crystal & symmetry & system & functional & remark & result \\
\hline
HfO$_2$(-111) (monoclinic, fluorinated, F coverage 18.3 nm⁻²) & - & N atom (bonded to 3 Si) of intact adsorbed trisilylamine, adsorption density 0.76 nm⁻² & r2SCAN+rVV10 & the surface is metastable, as it has a lower form; a bond of the surface opens & N-Si bond length (min) 1.70 Å; N-Si bond length (max) 1.75 Å; perpendicular height above the outermost heavy atom of the adsorbate-free substrate 2.1 Å \\
the gas-phase abstraction Ru(dmbd)(CO)3 + Br → Ru(CH3C(CH2)C(CH2)CH2)(CO)3 + HBr & - & dmbd: 2,3-dimethylbutadiene & transition-state theory with Eckart tunneling on PBE0-D3(BJ)//ωB97X-D3(BJ) & not checked against measurements & decadic logarithm of the reaction rate constant in cm³ per molecule per second at 100 °C in the high-pressure limit -12.8; decadic logarithm of the reaction rate constant in cm³ per molecule per second at 200 °C in the high-pressure limit -12.7; decadic logarithm of the reaction rate constant in cm³ per molecule per second at 300 °C in the high-pressure limit -12.6; decadic logarithm of the reaction rate constant in cm³ per molecule per second at 400 °C in the high-pressure limit -12.5 \\
α-quartz SiO2(0001) with 9.7 geminal silanols per nm² & - & C atom (in C12H33HfN4; bonded to 3 H and N; 1.6 Å above the adsorbate-free surface's top heavy atom; one of 2 alike) of reacted Hf(NEtMe)4 (turned into C12H33HfN4 (with H from the slab, on O)), coverage 0.70 per nm² & PBEsol ΔSCF on r2SCAN+rVV10 geometries & not checked against measurements; other products may be lower & core-level C 1s binding-energy shift relative to C bonded to 3 H and N in gaseous Hf(NEtMe)4, a mean over 4 such atoms -0.67 eV \\
amorphous indium gallium zinc oxide with an atomic ratio of In:Ga:Zn = 1:3:6 & - & H atom (neighbours Zn at 1.67 Å (which has 3 O), In at 1.90 Å (3 O); nearest O at 2.52 and 2.60 Å) at an O vacancy with one H 2.4 Å away (charge -1; as H on metal; the missing O was bonded to 2 In, 1 Ga and 1 Zn; the metals nearest to the vacant site are In at 1.7 Å, Ga at 1.9 Å, Zn at 2.3 Å, In at 2.6 Å and Zn at 3.4 Å) & DFT-r2SCAN & such values missed their lab check, which had only other elements; a learned potential made the glass; it may ionize in a larger cell; metals trap two of the electrons, and in HSE06 such forms are almost never as stable as charge +1 & ²H QCC (C_Q) 0.068 MHz; quadrupole asymmetry parameter η 0.19 \\
MoO$_2$Cl$_2$* → MoOCl$_2$* + O* over Si-terminated Mo$_3$Si(110) in the presence of 7.4 CH$_3$ per nm² & - & slab cell with a surface area of 1.35 nm² & RPBE//rev-vdW-DF2 & the layer has a lower arrangement that the search missed; the barrier may be far too high, as the path may not begin at the reactant's lowest pose; the layer rearranges into a higher form than its reference, and a lower one may exist; the barrier may be far too high, as the top wasn't joined to the reactant; no saddle, as the path falls straight to the products & barrier along the proposed path, relative to the gas-phase reactant 2.40 eV \\
In-Zn-O in the amorphous phase (In:Zn at. ratio 1:2) & - & In atom (bonded to 5 O; to 6 O without the defect; 2.27 Å from the defect) at an O vacancy (charge 0; the missing O was bonded to 2 In and 2 Zn; nearest metals Zn at 1.5 Å, Zn at 1.6 Å, In at 2.3 Å, In at 2.6 Å and Zn at 2.9 Å) & DFT-r2SCAN & such values missed their lab check, which had only other elements; a learned potential made the glass & quadrupole coupling constant C_Q of ¹¹⁵In -140 MHz; quadrupole asymmetry parameter η 0.36 \\
reaction Rh(C2H4)2(Cp)* → Rh(cyclo[CCHCHCHCH])(C2H4)2* + H* on Rh(211) & - & - & r2SCAN+rVV10//rev-vdW-DF2 & the same calculation in rev-vdW-DF2 missed its lab check; an adsorbate's ring lies on the surface, and has nearly left its metal; the barrier may be far too high, as the path may not begin at the reactant's lowest pose; only an estimate, as no saddle converged; the slab's lower magnetic state isn't used & E$_{TS}$ − E$_{IS}$, with the adsorbed reactant as initial state 0.46 eV \\
Nb$_3$Al & #223 & free-standing 1.24 nm thick (100) film, 9-atomic-layer film at 300 K, mixed Al–Nb termination at each surface, current flow along the less conducting <100> direction in the film plane & PBEsol on rescaled r2SCAN geometries & not checked against measurements; functionals differ widely on its moments & ballistic-limit G/W (chemical potential shift Δμ = -0.2 eV) 8.67 G₀/nm; ballistic-limit G/W (chemical potential shift Δμ = -0.1 eV) 9.40 G₀/nm; ballistic-limit G/W (chemical potential shift Δμ = +0.1 eV) 7.89 G₀/nm; ballistic-limit G/W (chemical potential shift Δμ = +0.2 eV) 9.60 G₀/nm \\
hexagonal La$_2$O$_3$ & #164 & substitutional F impurity at the O site complexed with a substitutional Hf impurity at the La site, charge +2, on the O site with 6 La at 2.73 Å, atom: O with 1 Hf at 2.20 Å, 4 La at 2.60 to 2.80 Å and 2 O at 2.72 to 2.80 Å, 2.2 Å from the defect & PBEsol ΔSCF on r2SCAN geometries & such values missed their lab check & O 1s BE shift referenced to the same crystallographic site in the pristine host 0.41 eV; O 1s core-level shift with respect to the site-averaged pristine bulk value 0.15 eV \\
4H-SiC & - & antisite C on the Si sublattice complexed with a substitutional Mg impurity at the Si site, hexagonal and quasi-cubic Si sites, net spin 2 μB at charge 0 and 1 μB at charge -1, metastable configuration at charge -1 & DD-r2SCAN & the spin is unsure; such values missed their lab check & PL FWHM (0 K, electron capture, initial charge 0) 0.44 eV \\
gaseous PtH(SH)Cl2(CO)2 & - & - & ωB97X-D3(BJ) & - & μ 3.52 D \\
Si(110) surface with all other sites capped by H & - & band of the bend of SiH bonded to three Si (6 modes per cell) beside the reacting site before the step SiHCl3(g) → SiHCl2* + Cl* (at two bonded surface atoms (bare Si and bare Si)), 1.3 nm² per periodic cell & r2SCAN+rVV10 & not checked against measurements & infrared intensity I$_⊥$ (per cell, field perpendicular to the surface plane) 3.7 km/mol \\
alpha-Al2O3 & R-3c & Bi on Al's site, charge -1, spin 1/2, about C3 symmetry, nucleus: O with 3 Al at 1.81 to 1.91 Å and 1 Bi at 2.14 Å, 2.14 Å from the atom with the most spin, mean of 3 alike & DFT-HSE06 & - & ¹⁷O hyperfine coupling (A$_{xx}$ + A$_{yy}$ + A$_{zz}$)/3 1.00 MHz; ¹⁷O dipolar hyperfine coupling T (A∥ = a$_{iso}$ + 2T) -3.71 MHz; e²qQ/h for ¹⁷O -2.28 MHz; η 0.75; Voronoi spin population of the atom 0.028 electrons; PAW-sphere p spin population of the atom 0.009 electrons \\
tetragonal SrTiO$_3$ & - & substitutional F impurity at the O site complexed with a missing Ti atom, charge -3, on the O site with 2 Ti at 1.96 Å and 4 Sr at 2.67 to 2.85 Å, atom: F with 1 Ti at 2.03 Å and 4 Sr at 2.54 to 2.79 Å, part of the defect & r2SCAN ΔSCF & such values missed their lab check, which had only other elements & F 1s core-level shift with respect to F_O in the +1 charge state -0.90 eV; F 1s initial-state CLS vs. F_O (q = +1) -0.90 eV; final-state component of the F 1s CLS (vs. F_O with q = +1) 0.00 eV \\
clean Ir(111) & - & band of the skeletal bend at C bonded to three C and Ru (the higher in wavenumber of 2 such; 2 modes per cell) at the reacting site after the step Ru(EtCp)2 → C14H17Ru* + H* (Ru(EtCp)2 dissociates at a C-H bond of an ethyl's CH3), 1.0 nm² per periodic cell & DFT-PBEsol & not checked against measurements; the product may have lower forms & infrared intensity I$_⊥$ (per cell, field perpendicular to the surface plane) 0.3 km/mol \\
CoSi$_2$ & #225 & randomly placed Ag atoms on Co sites, mean over directions with stationary atoms, defect-to-lattice-site ratio 12.1:100, or 36% of the cobalt positions & r2SCAN + Kubo-Greenwood on PBEsol geometries & - & residual electrical resistivity 42.8 uOhm cm; specific residual resistivity of the defects ρ$_0$/c 3.5 μΩ cm per % of sites \\
zinc-blende AlAs & #216 & antisite Al on the As sublattice, M$_{tot}$ = 3 μ_B at q = +1, M$_{tot}$ = 2 μ_B at q = 0 & DFT-r2SCAN & such barriers missed their lab check, and real ones can be far lower & Marcus electron-capture barrier, q = +1 0.95 eV; ΔE$_b$ for h⁺ capture (Marcus), initial charge state 0 0.07 eV \\
gas-phase dissociative ionization e⁻ + TeH(NEt2) → Te(NEt2) + H⁺ + 2 e⁻ & - & - & CCSD(T)//ωB97X-D3(BJ) & not checked against measurements & thermochemical threshold at 0 K 16.11 eV \\
InP(110) slab, initially bare, with O surface coverage of 2.0 atoms per square nanometre & - & 1.47 nm² slab cell & HSE06//r2SCAN+rVV10 & a rebuilt layer, which a real surface needn't reach; r2SCAN+rVV10 missed its lab check on level shifts & modification-induced vacuum level shift, measured against the potential deep inside the slab 0.00 eV \\
rutile-type TiO$_2$ with 1 substitutional Bi on the Ti sublattice and 1 interstitial H per 16-formula-unit cell & - & energetically most favorable arrangement found, no external stress, P1 space group, axes of the rutile parent cell with a ≤ b, single-domain fixed-cell response at 0 K & DFT (LDA) & the same calculation in r2SCAN+rVV10 missed its lab check; the rutile cell can't hold a distortion that may lower it; functionals disagree on how polar it is; the cell is polar, so this may be a frozen ferroelectric's response; undoped rutile TiO2 comes out much too soft & ΔD/(ε$_0$ ΔE) along c between E = ±1 MV/cm 239; field-induced polarisation along c at 1 MV/cm, stiffer sense 18.38 μC cm⁻²; stored energy density U for a 1 MV/cm field in the less polarizable sense of the c axis 8.20 J/cm³; dielectric polarization induced by a c-axis bias of 1 MV/cm of the softer polarity 23.70 μC cm⁻²; U$_{stored}$ (E = 1 MV/cm, E ∥ c, softer polarity) 10.73 J/cm³ \\
θ-CuAl$_2$(001)/WC-type TaN(0001) coincidence interface with Al and Ta terminations respectively, Co on an Al site & - & solute coverage 1 atom per 1.08 nm², 3:15 coincidence cell, 15° rotation, TaN strained 0.1% and -3.7% & DFT-r2SCAN & this method missed its lab check; an idealized interface, with no sites tried inside the TaN; a lower, rearranged form isn't counted; the host has moments that may be an artifact; the conductor would break within itself first; the fracture surfaces are metastable & change in Griffith work of interfacial separation per solute atom (Rice-Wang, negative if embrittling), solute on the CuAl$_2$ fracture surface -1.18 eV; shift in the work of separation per unit interface area due to segregation, for cleavage leaving the solute on CuAl$_2$ -0.18 J m-2 \\
ordered Ga$_{0.875}$Al$_{0.125}$As & #216 & substitutional Mo impurity at the Ga site, atomically ordered alloy, substitution at the 4a Wyckoff site, 4 neighbouring As atoms, average site–As distance 2.46 Å & DFT-r2SCAN & the spin is unsure & number of unpaired spins in charge state +1 2; number of unpaired spins in charge state -1 0.0; Mo local moment for q = +1 (PAW sphere) 1.69 Bohr magnetons \\
amorphous In-Ga-Zn oxide (In:Ga:Zn = 3:2:1) & - & In atom (bonded to 5 O; 3.85 Å from the defect) at interstitial H (charge -1; as H on metal; nearest metals Zn at 1.8 Å, In at 1.8 Å, In at 2.7 Å, Zn at 3.3 Å and Zn at 3.3 Å) & DFT-r2SCAN & not checked against measurements; a learned potential made the glass; usually not the lowest form at this charge; without the cell's charged background, about 0.2 eV higher per unit of positive charge; with the core hole its sign may differ & initial-state ΔBE(In 1s) vs. the In mean in the defect-free film 0.32 eV; defect-induced initial-state shift in the In 1s binding energy of the same atom -0.27 eV \\
reaction Ru(EtCp)(dmpd)* → Ru(cyclo[C(CH2CH3)CCHCHCH])(dmpd)* + H* on Ru(10-15) precovered with 5.9 CO per nm² & - & 1.69 nm² cell, dmpd: 2,4-dimethylpentadienyl & RPBE//rev-vdW-DF2 & the barrier may be too high, as the path starts above the reactants' lowest state; the reactant is unbound in this method, so this means little & E$_{TS}$ − E$_{IS}$, with the adsorbed reactant as initial state 1.64 eV \\